Computed values

EAM (force field) run on rhombohedral NiCu2Al4 intermetallic (R3m), (11-20) face, 4.1 Å film finished: surface energy γ = 1.36 J m⁻²
PBEsol run on hexagonal Ta2WN3 (tantalum tungsten nitride) (P-62m), (10-10) face, 8.9 Å film finished: average nearest-neighbor distance ⟨d_NN⟩ = 2.013 Å, slab thickness d between the centres of the outermost atoms = 7.914 Å, smallest interatomic separation = 1.944 Å
revPBE run on Mo3SSe3Te2, neutral Mo vacancy (next to 2 S, 2 Se and 2 Te) in a sheet, 27-atom cell (remark: doubtful: the k-points may have missed a band edge, or a crossing of bands) finished: ionisation energy = 4.83 eV
PBEsol run on cubic PdIn intermetallic (Pm-3m), (110) face, 9.2 Å film finished: average nearest-neighbor distance ⟨d_NN⟩ = 2.747 Å, slab thickness d between the centres of the outermost atoms = 7.145 Å, smallest interatomic separation = 2.695 Å
Tersoff (force field) run on 4H-Ge, point defect v_Ge[0] (site 2 of 2), under -3% of biaxial strain in the (0001) plane, 32-atom cell, from the pure elements finished: defect formation energy = 3.64 eV
r2SCAN run on rock-salt BaSe (Fm-3m), (110) surface, 11.6 Å film finished: average nearest-neighbor distance ⟨d_NN⟩ = 3.226 Å, slab thickness d between the centres of the outermost atoms = 9.232 Å, smallest interatomic separation = 3.186 Å
r2SCAN run on rhombohedral In5P2AsSb2 (11-20) surface (R3m), 4.4 Å film finished: E_vac − E_CBM = 3.56 eV
HSE06@PBE run on orthorhombic In2PBr (100) surface (Pmn2_1), 4.1 Å film finished: E_vac − E_CBM = 4.12 eV
PBE run on CdHgZnS3 (P3m1) finished: m_e* = 0.07 m0
PBE run on Cs2SnI6 double perovskite (111) surface, 7.0 Å film finished: E_vac − E_CBM = 5.07 eV
PBEsol run on trigonal CrMo3C2N2 (P-3m1), point defect S_N, 1 in 8 (remark: doubtful) finished: ΔE_sub = 1.90 eV
LDA run on hexagonal TaMoSe4 (tantalum molybdenum selenide) (P-6m2), point defect Sb_Ta, 1 in 4 (remark: doubtful: it includes the strain energy of another functional's geometry) finished: ΔE_sub = 3.84 eV